First-principles data

compound & symmetry & theory & result \\
\hline
double perovskite Ba₂InO₆Sb & - & r2SCAN shifted to the HSE06 gap & refractive index at long wavelengths 1.99; electronic permittivity 3.95; refractive index at 589 nm 2.04; onset of direct absorption at 1 per μm 3.17 eV; theoretical onset above band gap 0.55 eV; onset of direct absorption at 10 per μm 5.47 eV \\
Ca₂NbO₆V & P2₁/c & r2SCAN+U shifted to the HSE06 gap & refractive index at long wavelengths 2.21; electronic permittivity 4.90; refractive index at 589 nm 2.34; birefringence at long wavelengths 0.049; birefringence at 589 nm 0.087; onset of direct absorption at 1 per μm 2.65 eV \\